DFT results

LAK on r2SCAN geometries predicts that an O atom (bonded to 2 Ga and 1 Zn at 1.82 to 1.96 Å) in amorphous InGaZnO4 of low density (5.53 g/cm³) (defect-free, quenched sample 5) (remark: such values missed their lab check; a learned potential made the glass) has a quadrupole coupling C_Q of ¹⁷O of 4.82 MHz.

RPBE on rescaled r2SCAN geometries gives nickel disilicide (NiSi<sub>2</sub>) in Fm-3m (remark: not checked against measurements) a bulk ballistic conductance per area at 300 K (along [10-1]) of 0.595 ×10¹⁵ S/m².

scalar-relativistic MP2 predicts that an isolated pair of neutral Kr and Mo atoms (lowest electronic state found, head-on collision, by centre-of-mass energy) (remark: not checked against measurements) has a distance of closest approach (at 1 eV) of 2.414 Å, a distance of closest approach (at 10 eV) of 1.750 Å, a distance of closest approach (at 30 eV) of 1.466 Å, a distance of closest approach (at 100 eV) of 1.159 Å, a distance of closest approach (at 300 eV) of 0.900 Å and a distance of closest approach (at 1000 eV) of 0.640 Å.

PBEsol predicts that Nb<sub>2</sub>B<sub>3</sub> in Cmcm (r2SCAN structure, axes c < a < b) has a ballistic conductance per area (across the (111) plane) of 0.733 ×10¹⁵ S/m².

r2SCAN ΔSCF on r2SCAN+rVV10 geometries predicts that a Br atom (bonded to 3 Ru of the surface) of reacted HBr (split into Br (on Ru) and H (on Ru)) on bare Ru(0001) (coverage 0.99 per nm²) (remark: other products may be lower) has a core-level Br 3d5/2 binding energy (from the Fermi level, calibrated to one measured line) of 69.30 eV.

transition-state theory on r2SCAN+rVV10 (no better than guessing on published processes) predicts that the initial uptake of tricarbonyl(trimethylenemethane)ruthenium after the inhibitor thiophene (100 Pa; a layer with a one-molecule gap in each cell wherever it stays) on bare Ru(0001) versus methylated amorphous SiO2 (a model of SiOCH), with 2.8 Si-CH3 and 1.4 OH per nm² (precursor at 10 Pa) (remark: this method missed its lab check on sticking probabilities; first steps on ideal surfaces, not a film's selectivity; one patch of a glass that a learned potential made; the slab may have a lower form; this approach missed its lab check on selectivity; uptake on Ru(0001) is rough; uptake on SiOCH may be too low) has a log10 of the uptake rate on Ru(0001) over that on SiOCH (150 °C) of 11.0.

PBEsol + Boltzmann transport with a constant relaxation time gives Li<sub>2</sub>BaMg<sub>2</sub>Ge<sub>2</sub> in R-3m (r2SCAN structure) (remark: the same calculation in r2SCAN missed its lab check on Hall coefficients for a constant mean free path) an ordinary weak-field Hall coefficient at 295 K (negative if electron-like) (field along a) of -27.9 ×10⁻¹⁰ m³/C, an ordinary weak-field Hall coefficient at 295 K (negative if electron-like) (field along c) of 34.8 ×10⁻¹⁰ m³/C and an ordinary weak-field Hall coefficient at 295 K (negative if electron-like) (averaged over directions) of -7.00 ×10⁻¹⁰ m³/C.

ωB97M-V//ωB97X-D3(BJ) gives gaseous Mo(NtBu)F⁻ (triplet, anion of: (tert-butylimido)fluoromolybdenum) (remark: the singlet is spin-contaminated, so the true gap is probably about twice this) an electronic energy of the singlet relative to the triplet of 0.43 eV.